compound & system & method & remark & result \\
\hline
Si & As_Si–Pt_Si center, μ_tot(q = +1) = 0 μB, μ_tot(q = 0) = 1 μB & r2SCAN & from an extrapolated curve; such barriers missed their lab check, and real ones can be far lower & classical capture barrier from the configuration-coordinate curves (electron capture at charge +1) 0.57 eV; classical capture barrier from the configuration-coordinate curves (hole capture at charge 0) 0.22 eV \\
O2_ad → 2 O_ad on Rh(211) with a preadsorbed O layer of 7.5 atoms nm⁻² & periodic surface cell of 1.07 square nanometres & r²SCAN+rVV10//rev-vdW-DF2 & the same calculation in rev-vdW-DF2 missed its lab check on clean surfaces' barriers; the layer rearranges into a higher form than its reference, and a lower one may exist; no saddle, as the path falls straight to the products; the slab's lower magnetic state isn't used; the top lies below the separated reactants or products & energy of the proposed path's top above the separately adsorbed products 1.52 eV \\